Computed values

CsTlGeCl5Br [#44]; DFT-PBEsol (remark: without LO-TO splitting); highest Γ-point phonon frequency: 297 cm-1
Zr2Sn3S4Se6 [#156]; optB86b-vdW; computed minimum direct band gap: 0.710 eV
Mn2Fe2Ni [I4mm], +0.5% uniaxial strain along [001]; DFT-r2SCAN; lattice constant a: 2.661 angstrom; unit cell dimension c: 18.36 angstrom; D_calc: 7.159 g/cm3; ⟨d_NN⟩: 2.538 angstrom; shortest Fe–neighbor distance in the first coordination shell: 2.457 angstrom; distance from Fe to its farthest first-shell neighbor: 2.661 angstrom
As2S3 [#62]; HSE06+D3(BJ); computed band gap E_g: 1.79 eV [expt.: As2S3 (amorphous): optical gap = 2.4 eV (optical absorption and photoconductivity)]
Co4N [Pm-3m]; RPA@PBEsol (remark: doubtful: it includes the strain energy of another functional's geometry); formation energy per atom: 0.10 eV atom⁻¹
V3W2 [#166]; DFT-HSE06; bulk modulus B: 252 GPa
Zr3Ge3N8 [R-3m]; DFT-PBEsol; m_e*: 0.54 m0
Al2LaPtGa [#107]; rVV10; computed band gap E_g: 0.00 eV
La2ZrN3 [#164]; DFT-r2SCAN; formation energy per atom: -1.64 eV atom⁻¹
VPd [#51], ε_[100] = +0.75%, uniaxial; optPBE-vdW; electronic density of states near the Fermi level (within about 0.2 eV): 1.341 states/eV per atom; Fermi-surface average of v_F: 2.595 10⁵ m/s; E_strain: 0.686 meV atom⁻¹; longitudinal stress in uniaxial tension (+) or compression (−): 1.810 GPa
AgAlSiTe4 [I-4]; DFT-PBEsol (remark: without LO-TO splitting); highest Γ-point phonon frequency: 359 cm-1
Hf4InC2Se [P-6m2]; HISS+SOC; computed band gap E_g: 0.00 eV
TaNb3Ni2 [#38]; DFT-r2SCAN; cell volume per atom: 15.4 Å³ per atom
Cs2O [#164]; DFT-r2SCAN; computed band gap E_g: 1.48 eV [expt.: Cs2O (R-3m): band gap = 2.0 eV]
BaCuBiTe3 [#11]; PET-OMat-S (machine-learned potential); VRH shear modulus G: 15.16 GPa; VRH Young's modulus: 38.53 GPa; polycrystalline Poisson's ratio ν (Hill average): 0.271; polycrystalline longitudinal elastic wave velocity v_l: 2.757 km/s; polycrystalline shear wave velocity: 1.547 km/s; θ_D from elastic constants: 157.2 K
RbCu4S3 [#123]; PET-OMAD-S (machine-learned potential); VRH shear modulus G: 18.64 GPa; VRH Young's modulus: 49.58 GPa; second-order elastic constant C11: 87.14 GPa; second-order elastic constant C12: 26.50 GPa; second-order elastic constant C13: 38.42 GPa; second-order elastic constant C33: 59.53 GPa
In6NP4As [#156], under 0.5 GPa; optPBE-vdW; cell volume per atom: 25.3 Å³ per atom
LiAlTe2 [P-3m1]; DFT-PBEsol; second-order elastic constant C13: 18.53 GPa; second-order elastic constant C33: 57.67 GPa; second-order elastic constant C44: 18.13 GPa; polycrystalline Poisson's ratio ν (Hill average): 0.261; polycrystalline longitudinal elastic wave velocity v_l: 3.753 km/s; polycrystalline shear wave velocity: 2.136 km/s
Si-III, ε_biax = +1.5% in the (110) plane; DFT (LDA); computed band gap E_g: 0.00 eV [expt.: unstrained Si (BC8, Ia-3): band gap = 0.03 eV (direct)]
La4C4S3O [#8]; DFT (LDA); cell volume per atom: 20.5 Å³ per atom
Ga2Al2PAs3 [#42]; MS2; cell volume per atom: 22.3 Å³ per atom
TaV2MoP4 [Pmm2]; DFT (LDA); electronic density of states near the Fermi level (within about 0.2 eV): 0.418 states/eV per atom
Nb2VC3 [#123]; PET-OMat-S (machine-learned potential); bulk modulus B: 287 GPa
MoCu3 [#123], using the TaCu3 cell parameters; DFT-HSE06; computed band gap E_g: 0.00 eV
Ba2SrS3 [#71]; HSEsol; computed band gap E_g: 3.09 eV
Ca2MgS3 [#164]; PET-MAD-S 1.6 (machine-learned potential); frequency of the lowest Γ-point optical mode (negative values denote imaginary frequencies): 128.5 cm-1
L12 CrPt3; DFT-HSE06 (remark: without LO-TO splitting); highest Γ-point phonon frequency: 215 cm-1
InAlPAs [#160]; DFT-HSE06; formation energy per atom: -0.48 eV atom⁻¹
CdIn2GeSbAs3 [#8], ε_[010] = -1.5%, uniaxial; DFT-r2SCAN (remark: without LO-TO splitting); highest Γ-point phonon frequency: 250 cm-1
In3BAl2Sb6 [#25]; DFT-r2SCAN; frequency of the lowest Γ-point optical mode (negative values denote imaginary frequencies): 37.07 cm-1
ScNbW4 [#216]; PBEsol+DMFT; largest local d moment surviving at long times in the paramagnet: 0.049 μB; max. d-shell μ_inst: 1.747 μB; mass enhancement m*/m: 1.013
YZrZn2 [#123]; DFT-HSE06; second-order elastic constant C13: 64.41 GPa; second-order elastic constant C33: 118.9 GPa; second-order elastic constant C44: 66.46 GPa; polycrystalline Poisson's ratio ν (Hill average): 0.267; polycrystalline longitudinal elastic wave velocity v_l: 4.779 km/s; polycrystalline shear wave velocity: 2.695 km/s